r2SCAN run on Rh₃B₂ in No. 31, NSP calculation finished: V/N = 11.3 A^3/atom
r2SCAN run on Li₂MnScCrO₅ in No. 9 finished: V/N = 10.0 A^3/atom
r2SCAN run on ScSnF₇ in No. 74 finished: V/N = 16.6 A^3/atom
r²SCAN+rVV10 run on Ni2MnTe6 in P-31m finished: V/N = 23.9 A^3/atom
r²SCAN+rVV10 run on arsenopyrite-type CoSb₂, NSP calculation finished: V/N = 19.8 A^3/atom
r²SCAN+rVV10 run on MgSnSiO₅ in No. 62 finished: V/N = 12.3 A^3/atom
r2SCAN run on Y₉C in No. 193 finished: V/N = 30.8 A^3/atom
r2SCAN run on YNbF₆ in No. 194 finished: V/N = 19.5 A^3/atom
r²SCAN+rVV10 run on InSnSiN₃ in No. 4 finished: V/N = 14.3 A^3/atom
r2SCAN run on CaZn₂CoTe₄ in No. 156 finished: V/N = 27.2 A^3/atom
r²SCAN+rVV10 run on TiRuTeO₇ in No. 18 finished: V/N = 10.8 A^3/atom
r²SCAN+rVV10 run on NiFeAl₂S₅ in No. 8 finished: V/N = 16.9 A^3/atom
r2SCAN run on BaY2Mg2C3 in P1 finished: V/N = 22.1 A^3/atom
r2SCAN run on MoMn in No. 227 finished: V/N = 14.5 A^3/atom
r²SCAN+U run on NiIn₃O₆ in No. 2 finished: V/N = 11.9 A^3/atom
r2SCAN run on CsTi₃Bi₃ in No. 71 finished: V/N = 36.5 A^3/atom
r²SCAN+U run on Ni2NbO5 in P1 finished: V/N = 10.3 A^3/atom
r²SCAN+rVV10 run on GdZrO₄ in No. 12 finished: V/N = 12.6 A^3/atom
r²SCAN+U run on BaCr₂RuO₆ in No. 63 finished: V/N = 14.2 A^3/atom
r²SCAN+rVV10 run on Al₂CO₅ in No. 2 finished: V/N = 10.6 A^3/atom
r2SCAN run on KAlBi in C2/m finished: V/N = 34.8 A^3/atom
r²SCAN+rVV10 run on Zn2Nb2Te5 in P1 finished: V/N = 26.6 A^3/atom
r2SCAN run on Be₄AlC₂HS in No. 186 finished: V/N = 10.8 A^3/atom
HSE06+D3 run on Ag2RhSiSe5 in C2/m finished: V/N = 21.9 A^3/atom